At the PET-MAD-S 1.6 (machine-learned potential) level, hexagonal titanium ruthenium aluminum carbide (Ti₆RuAlC₄) in P6̄m2, No. 187 shows a mean atomic volume of 12.3 A^3/atom.

At the HSE06 level, rhombohedral ordered In₀.₆Al₀.₄P₀.₆As₀.₄ in R3m, No. 160 shows a calculated direct band gap of 1.467 eV.